DFT results

WMo2S4Te2 in Cm, sheet, 2 layers / SOGGA / CBM depth below vacuum: 3.79 eV
(100) Ga₅N₂P₃ surface in Imm2, #44, 3.6 Å slab / r2SCAN+D3(BJ) / CBM depth below vacuum: 3.47 eV